DFT results

According to r²SCAN, a platinum monogermanide/β-Ga<sub>2</sub>O<sub>3</sub> (100) Schottky junction has an interface energy of 1.77 J/m².
According to r²SCAN+rVV10 with HSE06 band edges, the barium oxide (100) [Fm-3m]/lanthanum tantalate (100) [P2<sub>1</sub>/c] heterojunction has a valence offset (film less substrate) of 1.59 eV and a conduction offset (film less substrate) of -0.18 eV.
According to a dielectric-dependent hybrid+SOC, the β-Ga<sub>2</sub>O<sub>3</sub>/β-(In<sub>0.25</sub>Ga<sub>0.75</sub>)<sub>2</sub>O<sub>3</sub> interface on β-In<sub>0.25</sub>Ga<sub>1.75</sub>O<sub>3</sub>(001) (remark: this method failed a lab check: barrier for holes) has a hole barrier from the first layer into the second of -0.004 eV.
According to r²SCAN+rVV10, the yttrium disilicide (001) [I4<sub>1</sub>/amd]/gold (100) [Fm-3m] interface has a work of separation of 2.73 J/m², a shortest distance across of 2.34 Å and a contact potential of -0.60 eV.
According to r²SCAN, a rhenium/silicon (110) Schottky junction has an interface energy of 0.94 J/m².
At the r²SCAN+rVV10 level, the PrMg<sub>2</sub> (110) [Fd-3m]/cadmium selenide (110) [F-43m] interface (remark: this method failed a lab check: work of separation) shows a work of separation of 1.70 J/m².
According to r²SCAN, a platinum/indium arsenide (001) Schottky junction has an interface energy of -0.12 J/m².
At the r²SCAN+rVV10 level, tellurium dioxide (100) with a tantalum (110) overlayer (remark: the interface didn't stay intact) shows a spacing of -0.11 Å.